## S3SeZn4 [P-43m], Mo interstitial defect (Mo_i), chemically ordered alloy
DFT (r2SCAN) results
remark: the spin is unsure; a lower state may be missing
unpaired electrons (charge +3): 3
unpaired electrons (charge +2): 2
unpaired electrons (charge +1): 1
unpaired electrons (charge 0): 0.0
unpaired electrons (charge -1): 3
local moment on the Mo atom (charge +3, in its PAW sphere): 2.37 μB